Simulation summary

Task: estimate the DFT-HSE06 result for the point defect Ga_{Mg} in MgO in Fm-3m, no. 225 (charge 0, spin 1/2, about Oh symmetry, nucleus: Mg with 6 O at 2.06 to 2.11 Å, 4.24 Å from the atom with the most spin, mean of 6 alike) (remark: this charge is never the stable one; the isotropic part lacks core polarization).
Answer: ²⁵Mg principal hyperfine coupling constant of smallest magnitude -6.72 MHz, principal value of A(²⁵Mg) with the second-largest magnitude -6.72 MHz and largest-magnitude principal value of the ²⁵Mg hyperfine tensor -7.68 MHz